Calculated properties

compound & symmetry & case & method & high-frequency dielectric constant with the band gap corrected to the HSE06 value & static relative permittivity ε$_r$ with the bandgap opened to match HSE06 \\
\hline
Cu$_2$CdSiTe$_2$S$_2$ & C2 & - & PBEsol, with the gap widened to HSE06's & 8.1 & 11.0 \\
magnesium zinc sulfide (MgZnS$_2$) & Pna2$_1$ & carriers: electrons & PBEsol, with the gap widened to HSE06's & 4.3 & 7.3 \\
MgGeAs2 & I-42d & - & PBEsol, with the gap widened to HSE06's & 9.8 & 12.0 \\
LiNbO3-type ZnSnO$_3$ & - & - & PBEsol, with the gap widened to HSE06's & 4.2 & 17.2 \\
magnesium aluminum telluride (MgAl$_2$Te$_4$) & I$\bar{4}$ & - & PBEsol, with the gap widened to HSE06's & 6.2 & 8.7 \\
cesium gold telluride (CsAuTe) & Pmma & carriers: electrons & PBEsol, with the gap widened to HSE06's & 5.5 & 9.1 \\
NaZnP & P4/nmm & - & PBEsol, with the gap widened to HSE06's & 7.8 & 16.1 \\